First-principles data

Formula, Space group, System, Theory, Remark, Result
AlInB₂Sb₄, P222, -, PBEsol, -, mass density 6.556 g cm⁻³; mean NN distance 2.511 angstrom; a 3.280 angstrom; b-axis length 6.701 angstrom; lattice parameter c 7.497 angstrom; mean bond length between the B site and its 6 nearest neighbours 2.677 angstrom
TaTi3Si4, Pmmm, -1.2% biaxial strain in the (100) plane, LDA, -, longest Ta–X distance (X = first-shell neighbor) 2.823 angstrom; lattice strain Δd/d0 of the (100) planes 1.251 %
TiAs, Fm-3m, -, r²SCAN, -, V/N 17.3 Å3/atom
CdBeSeTe, P3m1, -, LDA, -, V/N 24.1 Å3/atom
BaFe₂ZrO₆, R3, -, rigid-ion Morse (force field), -, elastic modulus C44 55.85 GPa; ν_VRH 0.297; polycrystalline longitudinal sound velocity 6.382 km/s; S-wave velocity of the polycrystalline material 3.431 km/s; Debye temperature derived from elastic moduli 493.6 K
Ba₂SnTiO₆, P4/mmm, under biaxial strain of -0.5% in the (110) plane, PBE, -, CBM effective mass 0.29 m_0
Li2TaNbO6, R-3, +1.2% biaxial strain in the (0001) plane, PW91, -, calculated smallest direct gap 2.905 eV
ordered GaSe₀.₇₅S₀.₂₅, -, "two-dimensional (2D) nanosheet, in-plane strain: +0.5%, biaxial", PBEsol, -, electron affinity (EA) 3.89 eV
AgNO₃, R-3c, -, r²SCAN, -, calculated smallest direct gap 2.174 eV
TiSiC₂, P3m1, under biaxial strain of -1% in the (0001) plane, LDA, -, elastic strain energy 2.166 meV atom⁻¹; half-trace of the in-plane stress tensor (compression negative) -2.976 GPa
HfSi₂, Fm-3m, -, rev-vdW-DF2, -, enthalpy of formation 0.24 eV atom⁻¹
Li2SbNbO6, R-3, +2% uniaxial strain along [11-20], PBE, doubtful: it includes the strain energy of another functional's geometry, elastic strain energy -1.843 meV atom⁻¹